Calculations on AmMn2Eu3O8 [Amm2] with r2SCAN+U yield an E_form of -2.9 eV atom⁻¹.
With DFT (r2SCAN), we obtain for In9MgY2 [P4/mmm] an E_form of -0.4 eV atom⁻¹.
With r2SCAN+rVV10, we obtain for CuRbCsP [P21/m] an E_form of -0.4 eV atom⁻¹.
Calculations on Sr2AuNpS5 [Cmc21] with DFT (r2SCAN) yield an E_form of -1.7 eV atom⁻¹.